First-principles data

Calculations on amorphous SiO2/HfO2 with an oxide layer of 50% Ag and 50% Nd with r2SCAN (remark: a learned potential made the glass) yield a Vth shift of -0.787 V, a thickness gain of 2.30 Å and an energy per cation relative to the crystalline oxide of -0.156 eV. With r2SCAN, we obtain for an amorphous SiO2/HfO2 stack with an oxide layer whose cations are 75% silver and 25% lithium (remark: a learned potential made the glass) a Vth shift of -1.07 V, a thickness gain of 1.72 Å and an energy per cation relative to the crystalline oxide of -0.175 eV. With r2SCAN, we obtain for amorphous SiO2/HfO2 with an oxide layer of 50% In and 50% Zr (remark: a learned potential made the glass) a Vth shift of -0.121 V, a thickness gain of 2.54 Å and an energy per cation relative to the crystalline oxide of 0.472 eV. With r2SCAN, we obtain for an amorphous SiO2/HfO2 stack with an oxide layer whose cations are 50% gadolinium and 50% tin (remark: a learned potential made the glass) a Vth shift of -0.133 V, a thickness gain of 2.68 Å and an energy per cation relative to the crystalline oxide of 0.249 eV. Calculations on an amorphous SiO2/HfO2 stack with an oxide layer whose cations are 50% gallium and 50% niobium with r2SCAN (remark: a learned potential made the glass) yield a Vth shift of -0.053 V, a thickness gain of 2.76 Å and an energy per cation relative to the crystalline oxide of 0.173 eV. With r2SCAN, we obtain for an amorphous SiO2/HfO2 stack with an oxide layer whose cations are 50% dysprosium and 50% neodymium (remark: a learned potential made the glass) a Vth shift of -0.592 V, a thickness gain of 2.65 Å and an energy per cation relative to the crystalline oxide of -0.237 eV. With r2SCAN, we obtain for an amorphous SiO2/HfO2 stack with an oxide layer whose cations are 50% beryllium and 50% tungsten (remark: a learned potential made the glass) a Vth shift of 0.001 V, a thickness gain of 2.77 Å and an energy per cation relative to the crystalline oxide of 0.319 eV. Calculations on an amorphous SiO2/HfO2 stack with an oxide layer whose cations are 50% phosphorus and 50% yttrium with r2SCAN (remark: a learned potential made the glass) yield a Vth shift of -0.352 V, a thickness gain of 3.24 Å and an energy per cation relative to the crystalline oxide of -0.652 eV. With r2SCAN, we obtain for amorphous SiO2/HfO2 with an oxide layer of 50% Ba and 50% Dy (remark: a learned potential made the glass) a Vth shift of -0.980 V, a thickness gain of 2.80 Å and an energy per cation relative to the crystalline oxide of -0.882 eV. Calculations on amorphous SiO2/HfO2 with an oxide layer of 75% Gd and 25% Y with r2SCAN (remark: a learned potential made the glass) yield a Vth shift of -0.462 V, a thickness gain of 2.65 Å and an energy per cation relative to the crystalline oxide of -0.105 eV. With r2SCAN, we obtain for amorphous SiO2/HfO2 with an oxide layer of 75% Ra and 25% Nd (remark: a learned potential made the glass) a Vth shift of -1.11 V, a thickness gain of 3.46 Å and an energy per cation relative to the crystalline oxide of -1.00 eV. With r2SCAN, we obtain for amorphous SiO2/HfO2 with a dipole layer of Th oxide (remark: a learned potential made the glass) a Vth shift of -0.469 V, a thickness gain of 3.16 Å and an energy per cation relative to the crystalline oxide of 0.576 eV. With r2SCAN, we obtain for an amorphous SiO2/HfO2 stack with an oxide layer whose cations are 50% boron and 50% germanium (remark: a learned potential made the glass) a Vth shift of -0.137 V, a thickness gain of 2.54 Å and an energy per cation relative to the crystalline oxide of 0.217 eV. Calculations on an amorphous SiO2/HfO2 stack with an oxide layer whose cations are 75% dysprosium and 25% tellurium with r2SCAN (remark: a learned potential made the glass) yield a Vth shift of -0.395 V, a thickness gain of 2.82 Å and an energy per cation relative to the crystalline oxide of -0.164 eV. Calculations on an amorphous SiO2/HfO2 stack with an oxide layer whose cations are 50% vanadium and 50% ytterbium with r2SCAN (remark: a learned potential made the glass) yield a Vth shift of -0.137 V, a thickness gain of 3.04 Å and an energy per cation relative to the crystalline oxide of -0.014 eV. With r2SCAN, we obtain for an amorphous SiO2/HfO2 stack with an oxide layer whose cations are 75% scandium and 25% bismuth (remark: a learned potential made the glass) a Vth shift of -0.292 V, a thickness gain of 2.37 Å and an energy per cation relative to the crystalline oxide of 0.053 eV.